{"compound": "CsRbAu2Cl6", "space_group": "I-4m2", "method": "r2SCAN+D3", "net magnetic moment [μB/atom]": 0.00}